First-principles data

Formula & Space group & System & Theory & Remark & E_b of interstitial Br to the vacancy (no ZPE, E_b > 0 for attraction) [eV] & Energy released when the vacancy captures an interstitial Br atom (positive if exothermic, with r²SCAN zero-point correction) [eV] \\
\hline
W & Im-3m & Br trapped at a vacancy, Br next to 14 W & PBEsol on rescaled r²SCAN geometries & not checked against measurements; the small cell strains the interstitial, raising its energy & 10.06 & 10.11 \\